Relaxed structures from a DFT study of an O vacancy near the interface of amorphous HfO2 on amorphous SiO2

They can include metastable forms and reference structures, such as a clean host or a free molecule. Learned potentials proposed many of the starting structures, and made any amorphous part.

A reaction's end (HHf40O149Si35, charge +1), relaxed in r2SCAN:
225
Lattice="11 0 0 0 11 0 0 0 24.3671" pbc="T T T"
O 5.211 10.134 0.017
O 6.971 3.661 0.08
Si 7.953 2.363 0.186
Hf 8.002 7.342 0.171
Hf 3.275 10.859 0.158
O 0.925 8.868 0.461
O 1.148 3.294 0.565
O 6.992 1.233 0.928
Hf 4.327 7.629 0.864
O 9.267 2.812 1.069
Hf 10.556 4.651 1.138
H 1.694 8.946 1.088
O 6.229 7.987 1.276
O 8.999 8.688 1.409
Hf 10.878 10.605 1.449
O 8.713 5.811 1.477
Hf 7.252 10.065 1.498
O 3.917 0.853 1.823
O 3.186 9.182 1.84
O 9.005 0.157 1.988
Hf 2.162 2.056 2.038
O 0.676 5.839 2.273
O 4.18 3.359 2.531
O 3.5 6.692 2.467
O 0.181 1.316 2.616
Hf 5.642 1.938 2.695
O 0.287 9.11 2.861
O 5.759 10.755 2.892
O 7.374 2.998 2.974
Hf 9.225 1.908 3.094
O 9.822 4.114 3.21
Hf 7.918 4.974 3.241
Hf 1.703 7.573 3.273
O 7.576 9.192 3.344
O 1.453 3.361 3.447
Hf 9.375 8.309 3.396
Hf 3.657 10.41 3.464
O 6.014 5.516 3.643
Hf 4.066 5.077 3.678
O 2.506 0.967 3.892
Hf 0.412 4.949 4.327
O 8.385 6.698 4.306
O 8.176 0.632 4.351
O 10.959 7.101 4.384
O 2.749 8.739 4.5
O 5.408 1.659 4.636
O 2.232 5.937 4.571
Hf 6.627 10.16 4.846
Hf 1.209 1.983 5.086
O 10.079 2.3 5.099
O 4.631 10.192 5.19
O 3.924 3.871 5.316
O 9.392 9.117 5.29
O 7.695 4.445 5.431
O 6.16 8.207 5.441
O 4.513 6.294 5.579
O 0.345 0.158 5.7
Hf 6.579 6.257 5.718
O 1.327 3.891 5.847
Hf 9.246 0.299 6.045
O 10.216 5.291 6.005
Hf 9.883 7.302 6.202
Hf 4.148 8.382 6.155
Hf 4.524 2.211 6.362
O 2.499 1.65 6.639
Hf 9.133 3.596 6.569
Hf 2.809 5.152 6.605
O 7.326 10.64 6.673
O 8.439 1.807 7.119
O 8.098 6.832 7.051
O 0.507 8.021 7.128
Hf 0.854 10.061 7.266
O 3.179 7.028 7.449
O 2.81 9.729 7.357
O 4.939 0.56 7.532
O 5.992 2.889 7.594
O 9.822 10.317 7.762
O 3.485 3.688 7.937
O 5.12 8.747 7.898
O 0.033 3.043 7.973
O 1.302 5.494 8.036
O 5.882 5.783 8.041
Hf 6.826 0.97 8.227
O 8.832 4.263 8.44
Hf 1.862 2.25 8.534
O 0.915 0.474 8.699
Hf 1.708 7.403 8.812
Hf 7.831 6.051 8.939
Hf 4.07 10.34 8.956
Hf 5.157 4.011 9.248
Hf 10.847 4.624 9.217
O 9.831 6.495 9.247
Hf 4.94 7.368 9.345
O 3.369 1.273 9.494
O 8.468 1.138 9.642
O 0.456 8.943 9.566
O 6.144 10.448 9.588
O 3.222 8.486 9.664
Hf 10.114 10.814 9.738
O 6.973 7.603 9.81
O 3.837 5.781 9.913
O 5.997 2.207 10.051
O 6.917 4.639 10.181
O 1.409 3.528 10.26
O 1.104 6.269 10.503
Hf 7.988 2.91 10.601
O 9.091 9.28 10.659
O 9.856 3.707 10.873
Hf 10.432 7.678 10.895
O 4.019 3.639 11.002
Hf 7.085 9.357 11.012
O 10.854 0.911 11.147
O 3.923 10.58 11.249
O 5.153 8.328 11.289
Hf 4.207 1.667 11.397
Hf 2.617 5.065 11.45
Hf 0.283 2.629 11.9
O 8.987 6.656 11.894
Si 4.201 9.3 12.199
O 7.36 10.903 12.171
O 2.382 1.895 12.331
O 7.862 2.444 12.464
O 0.372 7.912 12.575
O 5.437 1.569 12.909
O 1.057 4.359 12.967
O 3.504 5.92 12.985
O 7.281 8.224 12.998
O 2.942 8.696 13.006
Si 7.001 1.192 13.066
Si 8.411 7.061 13.327
O 5.23 9.746 13.406
Si 1.863 1.44 13.839
O 0.334 1.921 13.776
O 2.004 10.87 13.992
Si 0.078 7.624 14.128
O 9.665 4.175 14.241
O 7.718 5.861 14.151
Si 6.172 8.677 14.163
O 9.473 7.798 14.313
Si 0.261 4.58 14.421
Si 4.329 6.049 14.363
O 5.369 7.313 14.414
Si 2.325 9.358 14.369
O 7.408 0.923 14.604
O 5.068 4.617 14.591
O 0.459 6.16 14.652
O 2.802 2.197 14.891
O 0.986 8.673 14.941
Si 8.414 4.758 15.125
O 7.03 9.391 15.334
O 3.414 9.312 15.561
O 7.226 3.813 15.734
O 3.459 6.298 15.728
O 0.702 3.893 15.816
Si 7.634 10.866 15.782
Si 5.608 3.922 15.961
O 4.944 2.473 16.283
O 9.185 10.926 16.272
Si 3.391 2.026 16.385
O 9.146 5.444 16.392
O 3.084 0.533 16.892
O 0.285 1.454 16.878
Si 3.348 9.962 17.038
O 6.811 0.302 17.099
Si 0.882 2.969 17.125
O 5.074 4.851 17.203
Si 4.191 6.225 17.181
O 2.487 2.941 17.377
O 5.295 7.386 17.422
Si 9.972 0.694 17.47
O 4.741 9.852 17.765
Si 8.928 5.753 17.952
O 2.333 9.109 17.964
O 9.11 1.857 18.235
O 7.609 6.595 18.153
Si 6.14 10.398 18.235
O 3.082 6.511 18.332
O 0.141 3.502 18.476
O 10.186 6.601 18.487
Si 6.427 7.549 18.566
O 7 9.066 18.575
O 10.304 10.62 18.644
O 8.701 4.395 18.79
Si 2.578 7.905 19.029
Si 9.662 3.143 19.065
O 5.909 0.267 19.559
O 1.199 7.627 19.764
Si 10.652 7.259 19.874
O 5.883 7.117 20.038
Si 9.808 10.223 20.133
O 3.624 8.401 20.189
O 9.842 8.616 20.256
O 8.329 10.753 20.502
O 9.627 2.882 20.681
Si 6.936 0.524 20.756
O 7.141 2.111 20.847
O 10.44 6.178 21.077
Si 4.712 7.566 21.058
O 10.802 10.936 21.208
Si 8.32 2.868 21.644
O 3.91 6.297 21.672
O 7.782 4.339 22.041
O 6.239 0.006 22.122
O 5.41 8.487 22.225
O 0.929 1.965 22.537
Si 0.39 0.426 22.608
Si 10.598 6.6 22.63
O 0.925 7.61 22.564
O 5.153 4.233 22.672
O 2.551 4.158 22.773
Si 3.844 5.175 22.85
O 1.734 10.385 22.841
Si 6.087 9.711 23.048
O 8.523 2.044 23.05
O 9.354 7.448 23.139
Si 6.641 4.626 23.167
Si 1.65 8.777 23.326
Si 1.882 2.876 23.496
O 6.708 6.153 23.608
O 10.788 5.384 23.687
O 3.191 8.659 23.734
O 7.471 9.335 23.807
O 10.529 0.119 23.914
O 2.974 1.813 24.101
O 3.876 5.972 24.251

A reaction's end (HHf40O149Si35, charge +1), relaxed in r2SCAN:
225
Lattice="11 0 0 0 11 0 0 0 24.3671" pbc="T T T"
O 6.951 3.602 0.075
Hf 3.326 10.916 0.106
Si 7.975 2.335 0.181
Hf 7.971 7.307 0.175
O 1.168 3.296 0.554
O 1.073 8.927 0.627
Hf 4.332 7.523 0.8
O 7.045 1.2 0.948
O 9.283 2.788 1.069
Hf 10.546 4.631 1.141
O 6.196 7.992 1.249
O 8.96 8.603 1.434
H 2.286 9.136 1.383
O 8.685 5.75 1.455
Hf 7.278 10.052 1.501
Hf 10.98 10.586 1.475
O 3.941 0.882 1.812
O 3.254 9.233 1.782
O 9.065 0.091 2.008
Hf 2.194 2.089 2.041
O 0.644 5.846 2.283
O 3.449 6.702 2.429
O 4.173 3.368 2.526
O 0.213 1.325 2.66
Hf 5.648 1.943 2.692
O 5.758 10.758 2.897
O 7.385 2.982 2.971
O 0.248 9.13 2.96
Hf 9.235 1.871 3.084
O 9.815 4.103 3.215
Hf 7.906 4.955 3.234
Hf 1.625 7.554 3.261
O 1.463 3.389 3.443
Hf 9.349 8.318 3.419
O 7.55 9.187 3.353
Hf 3.677 10.452 3.489
O 5.993 5.508 3.619
Hf 4.038 5.09 3.669
O 2.538 1.004 3.905
Hf 0.385 4.942 4.338
O 8.355 6.689 4.301
O 8.169 0.62 4.351
O 10.923 7.088 4.402
O 2.778 8.745 4.417
O 5.394 1.668 4.627
O 2.203 5.952 4.572
Hf 6.619 10.163 4.854
Hf 1.191 1.983 5.074
O 10.062 2.298 5.103
O 4.621 10.218 5.215
O 3.902 3.876 5.302
O 9.35 9.109 5.328
O 7.669 4.438 5.428
O 6.134 8.212 5.43
O 4.498 6.293 5.56
O 0.334 0.155 5.703
Hf 6.565 6.26 5.694
O 1.307 3.886 5.847
O 10.193 5.285 6.022
Hf 9.233 0.295 6.053
Hf 4.126 8.384 6.139
Hf 9.864 7.298 6.227
Hf 4.505 2.219 6.357
O 2.481 1.654 6.635
Hf 9.105 3.593 6.567
Hf 2.792 5.154 6.599
O 7.311 10.643 6.682
O 8.067 6.826 7.046
O 8.422 1.804 7.122
O 0.498 8.022 7.127
O 2.797 9.732 7.34
Hf 0.84 10.063 7.276
O 3.16 7.032 7.43
O 4.923 0.571 7.531
O 5.976 2.896 7.587
O 9.81 10.325 7.772
O 3.473 3.691 7.929
O 5.103 8.746 7.884
O 0.019 3.04 7.979
O 1.292 5.493 8.032
O 5.859 5.784 8.05
Hf 6.809 0.978 8.231
O 8.812 4.255 8.446
Hf 1.851 2.253 8.533
O 0.908 0.475 8.709
Hf 1.701 7.401 8.81
Hf 7.813 6.05 8.937
Hf 4.057 10.345 8.948
Hf 5.144 4.019 9.242
Hf 10.835 4.625 9.213
O 9.818 6.5 9.226
Hf 4.931 7.375 9.338
O 3.36 1.278 9.494
O 8.458 1.143 9.643
O 0.45 8.943 9.56
O 6.127 10.449 9.583
O 3.212 8.493 9.653
Hf 10.1 10.823 9.746
O 6.964 7.609 9.804
O 3.814 5.793 9.907
O 5.989 2.212 10.044
O 6.901 4.646 10.184
O 1.401 3.532 10.258
O 1.088 6.268 10.499
Hf 7.984 2.921 10.594
O 9.082 9.28 10.654
O 9.852 3.716 10.874
Hf 10.425 7.679 10.886
O 4.013 3.646 10.999
Hf 7.075 9.359 11.007
O 10.844 0.917 11.155
O 3.917 10.585 11.249
O 5.144 8.331 11.285
Hf 4.206 1.672 11.395
Hf 2.611 5.07 11.452
Hf 0.28 2.636 11.902
O 8.986 6.652 11.889
Si 4.199 9.307 12.2
O 7.36 10.908 12.159
O 2.382 1.903 12.329
O 7.862 2.451 12.455
O 0.369 7.927 12.563
O 5.44 1.572 12.905
O 1.058 4.367 12.964
O 3.505 5.921 12.989
O 7.282 8.226 12.988
O 2.944 8.7 13.012
Si 7.006 1.197 13.058
Si 8.413 7.065 13.323
O 5.235 9.751 13.401
Si 1.868 1.45 13.839
O 0.339 1.931 13.779
O 2.013 10.88 13.992
Si 0.079 7.638 14.118
O 9.672 4.185 14.243
O 7.724 5.87 14.158
Si 6.178 8.682 14.158
O 9.474 7.808 14.303
Si 0.268 4.593 14.419
Si 4.335 6.054 14.365
O 5.373 7.32 14.408
Si 2.327 9.368 14.373
O 7.434 0.923 14.591
O 5.08 4.625 14.593
O 0.465 6.174 14.64
O 2.811 2.204 14.889
O 0.983 8.686 14.935
Si 8.425 4.77 15.132
O 7.046 9.395 15.322
O 3.413 9.317 15.568
O 7.239 3.822 15.739
O 3.476 6.307 15.736
O 0.715 3.91 15.813
Si 7.651 10.869 15.774
Si 5.62 3.929 15.963
O 4.955 2.479 16.28
O 9.197 10.925 16.285
Si 3.402 2.034 16.383
O 9.164 5.455 16.396
O 3.096 0.542 16.895
O 0.295 1.468 16.866
Si 3.356 9.97 17.044
O 6.812 0.31 17.077
Si 0.894 2.981 17.12
O 5.089 4.854 17.208
Si 4.215 6.235 17.187
O 2.498 2.951 17.373
O 5.331 7.385 17.423
Si 9.995 0.696 17.476
O 4.753 9.856 17.766
Si 8.962 5.757 17.961
O 2.348 9.12 17.98
O 9.131 1.854 18.249
O 7.66 6.624 18.169
Si 6.154 10.409 18.224
O 3.109 6.527 18.338
O 0.154 3.51 18.472
O 10.237 6.576 18.505
Si 6.459 7.559 18.57
O 7.016 9.081 18.573
O 10.363 10.631 18.648
O 8.713 4.395 18.787
Si 2.607 7.917 19.044
Si 9.68 3.148 19.069
O 5.943 0.294 19.54
O 1.237 7.635 19.795
Si 10.691 7.254 19.888
O 5.916 7.12 20.04
Si 9.854 10.217 20.131
O 3.664 8.409 20.193
O 9.862 8.608 20.236
O 8.378 10.773 20.47
Si 6.983 0.535 20.729
O 9.655 2.904 20.689
O 7.177 2.123 20.84
O 10.492 6.185 21.101
Si 4.745 7.567 21.063
O 10.841 10.891 21.236
Si 8.348 2.876 21.65
O 3.946 6.29 21.67
O 7.798 4.338 22.071
O 6.3 10.997 22.089
O 5.449 8.481 22.233
O 0.934 1.934 22.549
Si 0.418 0.386 22.639
O 5.155 4.18 22.628
O 2.534 4.14 22.703
Si 10.592 6.607 22.66
O 0.887 7.644 22.681
Si 3.847 5.127 22.803
O 1.772 10.37 22.906
O 8.553 2.034 23.047
Si 6.124 9.723 23.035
O 9.286 7.392 23.116
Si 6.623 4.586 23.175
Si 1.885 2.876 23.474
Si 1.651 8.765 23.487
O 10.78 5.378 23.705
O 6.636 6.104 23.659
O 3.235 8.595 23.734
O 7.488 9.329 23.82
O 10.555 0.093 23.948
O 3.021 1.853 24.068
O 3.861 5.859 24.24
O 5.237 10.214 24.334

A reaction's end (HHf40O149Si35, charge +1), relaxed in r2SCAN:
225
Lattice="11 0 0 0 11 0 0 0 24.3671" pbc="T T T"
O 6.992 3.743 0.064
Si 7.921 2.407 0.175
Hf 8.018 7.398 0.154
Hf 3.314 10.707 0.255
O 1.118 3.3 0.569
O 0.85 8.853 0.581
O 6.922 1.303 0.9
Hf 4.314 7.579 0.905
O 9.228 2.848 1.076
Hf 10.533 4.652 1.144
O 6.213 8.054 1.216
H 1.66 0.183 1.3
O 9.06 8.782 1.387
Hf 10.724 10.438 1.415
O 8.692 5.903 1.532
Hf 7.202 10.116 1.475
O 8.902 0.191 1.939
O 3.88 0.86 1.896
O 3.403 9.302 1.87
Hf 2.131 2.075 2.061
O 0.646 5.848 2.284
O 4.084 3.37 2.525
O 3.428 6.716 2.479
O 0.118 1.267 2.553
Hf 5.597 1.968 2.687
O 5.796 10.806 2.913
O 7.343 2.991 2.992
O 0.185 9.148 3.003
Hf 9.216 1.901 3.078
O 9.791 4.117 3.215
Hf 7.879 4.97 3.244
Hf 1.609 7.626 3.23
O 7.526 9.136 3.282
O 1.414 3.353 3.44
Hf 9.312 8.259 3.397
Hf 3.693 10.449 3.539
O 5.965 5.498 3.629
Hf 4.007 5.094 3.682
O 2.407 0.936 3.885
O 8.186 0.593 4.346
Hf 0.379 4.96 4.335
O 8.334 6.662 4.349
O 10.908 7.088 4.389
O 2.746 8.751 4.464
O 5.288 1.681 4.612
O 2.184 5.958 4.574
Hf 6.669 10.09 4.845
Hf 1.17 1.972 5.11
O 10.057 2.297 5.098
O 4.684 10.174 5.231
O 3.879 3.878 5.314
O 9.276 9.085 5.288
O 7.654 4.416 5.441
O 6.15 8.162 5.443
O 4.477 6.284 5.576
O 0.315 0.145 5.726
Hf 6.547 6.216 5.747
O 1.295 3.891 5.841
O 10.183 5.286 6.019
Hf 9.226 0.291 6.054
Hf 4.127 8.364 6.145
Hf 9.841 7.295 6.215
Hf 4.489 2.225 6.374
O 2.472 1.645 6.646
Hf 9.106 3.589 6.572
Hf 2.773 5.154 6.601
O 7.305 10.633 6.679
O 8.418 1.798 7.118
O 8.067 6.812 7.068
O 0.481 8.01 7.119
O 2.79 9.722 7.349
Hf 0.831 10.047 7.289
O 4.911 0.566 7.535
O 3.162 7.021 7.455
O 5.974 2.889 7.594
O 9.794 10.293 7.768
O 3.462 3.683 7.935
O 5.099 8.737 7.89
O 0.017 3.034 7.973
O 1.279 5.488 8.039
O 5.863 5.77 8.037
Hf 6.799 0.963 8.222
Hf 1.844 2.242 8.55
O 8.808 4.243 8.453
O 0.886 0.471 8.712
Hf 1.69 7.394 8.811
Hf 7.816 6.04 8.954
Hf 4.052 10.333 8.951
Hf 10.829 4.614 9.22
O 9.816 6.485 9.242
Hf 5.135 4.006 9.251
Hf 4.919 7.362 9.339
O 3.349 1.263 9.503
O 8.448 1.134 9.635
O 0.444 8.937 9.553
O 6.123 10.44 9.581
O 3.203 8.48 9.662
Hf 10.083 10.815 9.741
O 6.952 7.596 9.805
O 3.822 5.772 9.913
O 5.978 2.201 10.051
O 6.892 4.635 10.188
O 1.392 3.52 10.262
O 1.092 6.265 10.507
Hf 7.977 2.909 10.591
O 9.075 9.267 10.65
O 9.845 3.702 10.878
Hf 10.424 7.676 10.89
O 4.003 3.629 11.007
Hf 7.067 9.347 11.004
O 10.826 0.904 11.157
O 5.137 8.317 11.284
O 3.917 10.572 11.254
Hf 4.206 1.657 11.402
Hf 2.606 5.058 11.457
Hf 0.271 2.619 11.907
O 8.992 6.635 11.887
Si 4.196 9.292 12.202
O 7.358 10.896 12.152
O 2.373 1.886 12.328
O 7.861 2.438 12.452
O 0.361 7.936 12.567
O 5.442 1.556 12.913
O 1.054 4.355 12.962
O 3.502 5.91 12.99
O 7.277 8.203 12.975
O 2.94 8.687 13.013
Si 7.009 1.182 13.057
Si 8.411 7.047 13.318
O 5.237 9.732 13.4
Si 1.863 1.435 13.84
O 0.334 1.919 13.783
O 2.007 10.865 13.992
O 7.72 5.851 14.147
Si 0.072 7.635 14.12
Si 6.182 8.662 14.152
O 9.671 4.174 14.254
O 9.466 7.796 14.302
Si 0.266 4.587 14.419
Si 4.333 6.04 14.367
O 5.375 7.302 14.411
Si 2.325 9.355 14.374
O 7.456 0.9 14.582
O 5.073 4.608 14.592
O 0.46 6.169 14.632
O 2.812 2.189 14.885
O 0.981 8.675 14.942
Si 8.417 4.759 15.133
O 7.065 9.368 15.307
O 3.418 9.305 15.562
O 7.234 3.805 15.734
O 3.471 6.294 15.734
O 0.726 3.913 15.811
Si 7.674 10.84 15.761
Si 5.615 3.912 15.96
O 4.958 2.458 16.275
O 9.217 10.899 16.28
Si 3.404 2.016 16.379
O 9.134 5.46 16.399
O 0.306 1.466 16.841
O 3.09 0.526 16.889
Si 3.354 9.954 17.04
O 6.825 0.271 17.056
Si 0.905 2.976 17.112
O 5.081 4.837 17.204
Si 4.202 6.215 17.189
O 2.508 2.941 17.367
O 5.312 7.368 17.441
Si 10.019 0.683 17.461
O 4.748 9.848 17.77
Si 8.935 5.738 17.97
O 2.339 9.097 17.96
O 9.149 1.833 18.238
O 7.623 6.581 18.212
Si 6.159 10.389 18.212
O 3.087 6.5 18.333
O 0.166 3.497 18.466
O 10.203 6.57 18.505
Si 6.431 7.536 18.598
O 6.999 9.056 18.594
O 10.416 10.631 18.637
O 8.717 4.363 18.781
Si 2.583 7.896 19.029
Si 9.695 3.126 19.064
O 5.972 0.318 19.498
O 1.209 7.618 19.772
Si 10.662 7.255 19.883
O 5.878 7.105 20.067
Si 9.892 10.229 20.118
O 3.631 8.397 20.18
O 9.851 8.621 20.222
O 8.425 10.822 20.43
Si 7.019 0.569 20.676
O 9.684 2.882 20.685
O 7.198 2.157 20.798
O 10.447 6.202 21.107
Si 4.7 7.572 21.074
O 10.894 10.867 21.234
Si 8.364 2.892 21.633
O 3.897 6.319 21.721
O 6.34 0.018 22.026
O 7.845 4.373 22.016
O 5.394 8.53 22.214
O 1.005 1.925 22.53
Si 0.466 0.384 22.634
O 5.217 4.266 22.606
O 0.99 7.554 22.647
Si 10.618 6.626 22.659
O 2.616 4.105 22.819
Si 3.885 5.156 22.863
O 8.508 2.073 23.049
Si 6.117 9.763 22.972
O 1.771 10.333 22.975
Si 6.691 4.678 23.122
O 9.39 7.515 23.151
Si 1.908 2.837 23.533
O 6.771 6.21 23.549
Si 1.591 8.715 23.548
O 10.722 5.383 23.702
O 3.187 8.593 23.845
O 7.464 9.38 23.794
O 10.557 0.174 23.93
O 2.914 1.756 24.241
O 5.215 10.317 24.236
O 3.96 5.899 24.292

A reaction's end (HHf40O149Si35, charge +1), relaxed in r2SCAN:
225
Lattice="11 0 0 0 11 0 0 0 24.3671" pbc="T T T"
O 5.215 10.185 0.021
O 6.988 3.685 0.065
Hf 8.026 7.385 0.133
Si 7.946 2.372 0.163
Hf 3.208 10.738 0.241
O 1.135 3.3 0.545
O 0.798 8.759 0.501
O 7.009 1.256 0.948
Hf 4.345 7.622 0.877
O 9.262 2.817 1.052
Hf 10.544 4.685 1.122
O 6.261 7.997 1.257
Hf 10.837 10.375 1.343
H 10.769 1.856 1.406
O 9.045 8.725 1.401
O 8.714 5.855 1.484
Hf 7.234 10.076 1.509
O 3.952 0.865 1.862
O 3.351 9.223 1.89
O 9.002 0.127 2.044
Hf 2.251 2.094 2.014
O 0.101 1.422 2.226
O 0.675 5.844 2.257
O 4.122 3.366 2.523
O 3.481 6.698 2.457
Hf 5.605 1.935 2.694
O 5.784 10.779 2.926
O 7.353 3.012 2.986
O 0.241 9.162 2.978
Hf 9.088 1.907 3.124
O 9.788 4.125 3.203
Hf 7.913 5.018 3.232
Hf 1.668 7.627 3.189
O 7.546 9.159 3.34
O 1.394 3.321 3.447
Hf 9.356 8.316 3.407
Hf 3.636 10.438 3.481
Hf 4.041 5.106 3.679
O 5.997 5.51 3.655
O 2.353 0.95 3.839
Hf 0.409 4.958 4.299
O 8.367 6.695 4.328
O 8.103 0.637 4.379
O 10.933 7.097 4.354
O 2.212 5.952 4.543
O 2.722 8.735 4.484
O 5.307 1.684 4.621
Hf 6.611 10.114 4.857
O 10.067 2.253 5.033
Hf 1.21 2.004 5.132
O 4.621 10.183 5.203
O 3.888 3.877 5.311
O 9.35 9.119 5.304
O 7.68 4.434 5.444
O 6.135 8.178 5.453
O 4.483 6.286 5.576
O 0.333 0.167 5.729
Hf 6.556 6.231 5.747
O 1.306 3.913 5.845
Hf 9.231 0.273 6.047
O 10.206 5.282 5.983
Hf 4.114 8.374 6.141
Hf 9.875 7.285 6.187
Hf 4.514 2.24 6.383
Hf 9.13 3.59 6.559
Hf 2.788 5.162 6.596
O 2.503 1.656 6.657
O 7.308 10.627 6.686
O 8.442 1.798 7.105
O 8.095 6.83 7.051
O 0.489 8.014 7.124
Hf 0.835 10.053 7.285
O 2.79 9.73 7.359
O 4.929 0.572 7.534
O 3.17 7.027 7.458
O 5.997 2.896 7.606
O 9.802 10.322 7.775
O 3.48 3.7 7.936
O 5.099 8.753 7.888
O 0.032 3.036 7.957
O 1.286 5.497 8.037
O 5.879 5.786 8.023
Hf 6.821 0.964 8.222
O 8.83 4.268 8.416
Hf 1.857 2.246 8.557
O 0.903 0.475 8.715
Hf 1.696 7.404 8.815
Hf 7.829 6.054 8.937
Hf 4.064 10.34 8.95
Hf 10.838 4.619 9.209
Hf 5.147 4.014 9.258
O 9.826 6.487 9.255
Hf 4.931 7.373 9.333
O 3.366 1.276 9.499
O 8.457 1.144 9.64
O 0.445 8.945 9.56
O 6.138 10.447 9.584
O 3.212 8.486 9.665
Hf 10.098 10.819 9.749
O 6.964 7.607 9.799
O 3.844 5.78 9.919
O 5.983 2.21 10.065
O 6.914 4.64 10.172
O 1.397 3.527 10.258
O 1.105 6.273 10.507
Hf 7.974 2.906 10.609
O 9.084 9.278 10.663
O 9.844 3.706 10.865
Hf 10.426 7.678 10.898
O 4.007 3.638 11.01
Hf 7.075 9.354 11.012
O 10.835 0.916 11.159
O 3.922 10.58 11.248
O 5.147 8.325 11.283
Hf 4.205 1.665 11.405
Hf 2.614 5.071 11.46
Hf 0.273 2.635 11.906
O 8.983 6.652 11.892
Si 4.197 9.297 12.196
O 7.355 10.906 12.164
O 2.371 1.893 12.327
O 7.856 2.445 12.471
O 0.365 7.913 12.577
O 5.433 1.565 12.919
O 1.055 4.363 12.965
O 3.502 5.922 12.995
O 7.277 8.219 12.994
O 2.936 8.695 13
Si 6.998 1.188 13.071
Si 8.406 7.056 13.326
O 5.231 9.74 13.4
Si 1.856 1.437 13.837
O 0.33 1.929 13.78
O 1.985 10.865 13.98
O 7.713 5.853 14.145
Si 0.073 7.623 14.131
O 9.667 4.176 14.243
Si 6.172 8.674 14.164
O 9.467 7.792 14.313
Si 0.263 4.581 14.424
Si 4.33 6.047 14.374
O 5.37 7.311 14.42
Si 2.318 9.358 14.363
O 7.42 0.913 14.603
O 5.067 4.614 14.593
O 0.459 6.16 14.653
O 2.807 2.181 14.885
O 0.983 8.671 14.942
Si 8.411 4.755 15.124
O 7.039 9.387 15.329
O 3.415 9.315 15.546
O 7.228 3.804 15.727
O 3.466 6.296 15.741
O 0.71 3.894 15.814
Si 7.657 10.855 15.781
Si 5.61 3.912 15.959
O 4.953 2.457 16.272
O 9.213 10.911 16.259
Si 3.4 2.013 16.38
O 9.133 5.449 16.391
O 3.089 0.525 16.895
O 0.305 1.449 16.863
Si 3.363 9.954 17.029
O 6.851 0.291 17.106
Si 0.898 2.963 17.119
O 5.075 4.834 17.205
Si 4.193 6.21 17.198
O 2.502 2.939 17.366
Si 9.996 0.682 17.46
O 5.295 7.367 17.458
O 4.772 9.849 17.725
Si 8.928 5.741 17.958
O 2.359 9.093 17.956
O 9.13 1.847 18.217
O 7.603 6.566 18.19
Si 6.163 10.383 18.23
O 3.078 6.49 18.343
O 0.161 3.49 18.472
O 10.189 6.593 18.477
Si 6.431 7.534 18.599
O 7.011 9.048 18.582
O 10.336 10.62 18.641
O 8.719 4.375 18.785
Si 2.585 7.894 19.031
Si 9.683 3.126 19.057
O 5.925 0.251 19.553
O 1.196 7.634 19.751
Si 10.653 7.257 19.863
O 5.895 7.124 20.079
Si 9.836 10.218 20.13
O 3.633 8.395 20.183
O 9.834 8.61 20.234
O 8.363 10.772 20.494
Si 6.957 0.524 20.743
O 9.65 2.858 20.672
O 7.155 2.114 20.819
O 10.437 6.181 21.068
Si 4.707 7.575 21.084
O 10.851 10.89 21.211
Si 8.335 2.861 21.622
O 3.908 6.305 21.698
O 7.818 4.338 22.017
O 6.263 0.018 22.111
O 5.385 8.512 22.252
O 0.987 1.921 22.524
Si 0.425 0.387 22.617
O 5.194 4.247 22.636
Si 10.624 6.609 22.618
O 1.003 7.528 22.57
O 2.598 4.121 22.793
Si 3.873 5.165 22.861
O 1.717 10.323 22.945
O 8.511 2.04 23.035
Si 6.676 4.643 23.136
O 9.402 7.497 23.126
Si 6.077 9.743 23.057
Si 1.909 2.842 23.502
Si 1.585 8.687 23.485
O 6.769 6.171 23.568
O 10.743 5.372 23.669
O 3.166 8.613 23.817
O 7.472 9.364 23.806
O 10.499 0.175 23.902
O 2.953 1.773 24.183
O 3.94 5.934 24.274
